Calculated properties

one-shot HSE06 on r2SCAN+rVV10 orbitals and geometries run on free-standing (101) slab of polar orthorhombic (Pca21) ZrO2 with 4 cation layers, spontaneous polarization along c, (1×2) supercell, 1 O²⁻/74 Å² shifted from the − face to the + face (remark: this method missed its lab check; it may have no barrier to the lower form; only metastable; the k-mesh can miss a band edge) finished: ionisation energy (from the bulk band edge, polarization's positive face) = 7.59 eV, ionisation energy (from the bulk band edge, polarization's negative face) = 7.63 eV
r2SCAN+rVV10 run on free-standing (001) slab of polar orthorhombic (Pca21) Hf0.5Zr0.5O2 with 6 cation layers, polar axis: c, cation order: alternating Hf/Zr planes, substitution: 2 F for one O, substitutions per face: 1 per 26 Å² cell, face labels: by as-cut polarization (remark: not checked against measurements; the film left that phase as it relaxed, and what it became depends on the search; the k-mesh can miss a band edge) finished: ionisation energy (polarization's positive face) = 7.69 eV, ionisation energy (polarization's negative face) = 7.85 eV, electron affinity (polarization's positive face) = 3.56 eV, electron affinity (polarization's negative face) = 3.72 eV, computed band gap (counting any surface states) = 4.12 eV
one-shot HSE06 on r2SCAN+rVV10 orbitals and geometries run on freestanding (001)-oriented tetragonal HfO2 (P42/nmc) thin film with a thickness of 2 cation layers, orientation given in the axes of a 3.6 × 3.6 × 5.2 Å cell, both faces clean, constrained to its original symmetry (remark: this method missed its lab check; keeps its phase only while its symmetry is held; the k-mesh can miss a band edge) finished: ionisation energy (from the bulk band edge, mean of both faces) = 8.35 eV
r2SCAN+rVV10 run on a free-standing (101) film of 3 cation layers cut from anatase (I41/amd) TiO2, bare (remark: not checked against measurements; the k-mesh can miss a band edge) finished: ionisation energy (mean of both faces) = 7.81 eV, electron affinity (mean of both faces) = 4.90 eV, computed band gap (counting any surface states) = 2.91 eV